rutile VO2 [P42/mnm] (-1% uniaxial strain along [110]) was studied in PBEsol, where its net moment equals 0.33 μB/atom.

monoclinic BaSr₂Pb₃S₆ [C2/m, no. 12] was studied in GLLB-SC, where its calculated band gap equals 3.30 eV.

tetragonal RhNiSi₂ [P4mm, no. 99] was studied in PBEsol, where its volume equals 12.3 Å³/atom.

monoclinic Al₆P₃SbAs₂ [Cm, no. 8] was studied in PBEsol, where its calculated band gap equals 1.02 eV.

orthorhombic AuSn₂ [Pnnm, no. 58] was studied in PBEsol, where its phonon-limited resistivity at 300 K equals 16.0 μΩ cm. Measurements on AuSn2 (Pbca) find a resistivity of 33.3 μΩ cm (298 K).

cubic YPdP [F4̄3m, no. 216] was studied in PBEsol (remark: doubtful), where its mean electronic relative permittivity equals 16.23 and its long-wavelength refractive index (mean over directions) equals 4.029.

Within PET-MAD-S 1.6 (machine-learned potential), triclinic KGaF₃ [P1̄, no. 2] is found to have a shear modulus (Hill average) of 11.99 GPa, a Young's modulus (Hill average) of 30.89 GPa, a highest zone-centre vibration of the computed cell of 583.9 cm⁻¹, a Poisson's ratio (Hill average) of 0.288, a longitudinal speed of sound in a polycrystal of 3.560 km/s and a transverse speed of sound in a polycrystal of 1.942 km/s.

rhombohedral ordered Zr₀.₅Ti₀.₅NiGe [R3m, no. 160] was studied in HSE06, where its highest zone-centre vibration of the computed cell equals 296.2 cm⁻¹.

monoclinic Au₂CdSiSe₂STe [Cm, no. 8] was studied in LDA (remark: doubtful: it relaxed to a cell whose proportions differ from the given one's by over 8%), where its energy of mixing from Au2CdSiS3Te and Au2CdSiSe3Te in the Cm structure equals -1.835 meV/atom.

Within r2SCAN+SOC, monoclinic InGa₂BAs₃P [Cm, no. 8] is found to have an energy of formation of -0.20 eV/atom.

Within rVV10, monoclinic Li₂ThSnSe₄ [P2/m, no. 10] is found to have a calculated band gap of 0.91 eV.

β-GaN (+2.25% uniaxial strain along [111], other dimensions held) was studied in revPBE0, where its calculated smallest direct gap equals 3.495 eV. Measurements on unstrained GaN (zincblende, F-43m) find a band gap of 3.3 eV (low temperature).